At the HSE06 hybrid DFT level, an N vacancy with added H near the interface of Al2O3 on GaN(0001) (4.1 Å into the GaN from interface 1, the Ga face, (0001), of GaN against Al2O3) (remark: one site in one model; the passivant doesn't stay bonded at the defect; its depth differs with its charge; not checked against measurements) shows a binding energy with respect to atomic H (positive = exothermic binding), q = +3 → +3 of 1.87 eV.
According to HSE06 hybrid DFT, Re on Ti's site in tetragonal SrTiO3 (I4/mcm) (net spin 2 μB at charge +1 and 3 μB at charge 0) (remark: the carrier changes its orbital on the way; depends on the cell's size; may include a distortion of the host itself; from an extrapolated curve; such barriers missed their lab check, and real ones can be far lower) has a height of the crossing point above the initial-state minimum in the configuration coordinate diagram, hole capture at q = 0 of 0.69 eV.
At the PBEsol (partly with r2SCAN force constants) + T-matrix and Boltzmann transport level, Pb_Ga in β-gallium sesquioxide (C2/m) (octahedral Ga site, +1 charge state, free-carrier scattering neglected, defect concentration 1×10²⁰ cm⁻³) (remark: the same calculation in r2SCAN missed its lab check on dopants that give free carriers; the defect's scattering is probably a little low; the longest shear waves are probably too slow) shows an average inverse relaxation time for phonon-defect scattering at 1 THz (force-constant change ΔK only) of 0.15 ns⁻¹.
At the HSE06 hybrid DFT level, H_i near the SiO2/Si-strained Si0.75Ge0.25(110) interface (on the a-SiO2 side, 4.3 Å from interface 1, bonds to Si: 1 at charge +1, 1 at charge -1) (remark: one site in one model) shows a net magnetic moment (spin only) in charge state 0 of 1 Bohr magnetons, an IAO atomic charge of H for the defect in charge state 0 of 0.02 e and a Hirshfeld spin on the main spin-bearing atom, H, q = 0 of 0.80 Bohr magnetons.
According to RPBE on rescaled rev-vdW-DF2 geometries, substitutional Sc on one Si site 0.5 Å below the Si-terminated (112) surface of tetragonal MoSi2 (structural relaxation displaces scandium from the site) (remark: the same calculation in rev-vdW-DF2 missed its lab check on pure metals) has a formation energy of substitutional Sc on the Si site (referenced to the elemental solids) of -0.77 eV and an energy of segregation from the corresponding site 4.4 Å deep to this site (negative if favorable) of -1.75 eV.
At the DFT (PBEsol) level, randomly distributed F_Mo substitutional defects in molybdenum (Im-3m) (c = 6.0/100 per lattice site) (remark: many defects may have changed form on relaxing) shows a closest F···F contact of 2.18 angstrom, a closest F···Mo contact of 2.04 angstrom and a closest Mo···Mo contact of 2.46 angstrom.
At the r2SCAN meta-GGA level, a nearest-neighbor Zn_Si–Bi_Si pair in diamond cubic elemental silicon (Fd-3m) (most favourable atomic arrangement for each defect charge) shows a minimum principal component of the elastic dipole tensor, charge state -1, Fermi level at the valence band maximum (positive for expansion) of 8.9 eV, a second-largest principal value of the elastic dipole tensor Pij at q = -1 with the Fermi level at the valence band edge (positive sign for expansion) of 10.1 eV and a highest principal component of the elastic dipole tensor, P_max (charge state -1, Fermi level at the valence band maximum, positive for expansion of the host) of 10.1 eV.
At the transition-state theory on r2SCAN+rVV10 level, a single Ir adatom at an A step (with a square microfacet) of Au(111) (remark: this method missed its lab check on barriers; the adatom is metastable, as it's lower once it enters or rearranges the surface) shows a step-edge diffusion hop rate per path along the lower side of the step at 25 °C of 0.0098 s⁻¹, a step-edge diffusion hop rate per path along the lower side of the step at 100 °C of 8.0 s⁻¹, a step-edge diffusion hop rate per path along the lower side of the step at 250 °C of 17000 s⁻¹ and a step-edge diffusion hop rate per path along the lower side of the step at 400 °C of 1.2e+06 s⁻¹.
At the HSE06 on r2SCAN geometries level, an O atom (bonded to 4 In at 2.08 to 2.37 Å) in indium zinc oxide (amorphous, 5 In per 1 Zn) (quenched, defect-free, sample ID 4) (remark: such values missed their lab check; a learned potential made the glass) shows a ¹⁷O quadrupole coupling constant (C_Q) of 3.51 MHz.
According to transition-state theory on PBEsol with r2SCAN+rVV10's prefactor, a single niobium adatom at an A-type step, with its square microfacet, on Ag(111) (remark: the same calculation in r2SCAN+rVV10 missed its lab check on barriers; the adatom is metastable, as it's lower once it enters or rearranges the surface; only a scale, as the barrier is under 3 kT) has a Γ_hop per path on the terrace at 25 °C of 2.5e+11 s⁻¹, a Γ_hop per path on the terrace at 100 °C of 3.3e+11 s⁻¹, a Γ_hop per path on the terrace at 250 °C of 4.5e+11 s⁻¹ and a Γ_hop per path on the terrace at 400 °C of 5.4e+11 s⁻¹.
At the r2SCAN meta-GGA level, near-interface C dangling bond (C_3 back-bonds) at SiO2/diamond(111) (0.7 Å into the diamond from interface 2, total charge 0, reaction: C• + H2 → C-H + H) (remark: one path at one site in one model; only H's modes are counted; not checked against measurements) shows a ΔE_ZPE‡ (forward, H) of -0.048 eV, a ZPE correction to the forward barrier (D) of -0.034 eV, a ΔE_ZPE,rev (H) of -0.059 eV, a zero-point energy correction to the reverse barrier for deuterium of -0.042 eV, a reaction ZPE change, products minus reactants, with ¹H of 0.011 eV and a ΔE_ZPE (reaction, D) of 0.008 eV.
According to r2SCAN-D4//ωB97X-D3(BJ), gaseous AsMe2(NEtMe) (name: (ethylmethylamino)dimethylarsine) (remark: not checked against measurements) has a vertical ionisation energy (VIE) of 7.62 eV and an adiabatic IP of 6.96 eV.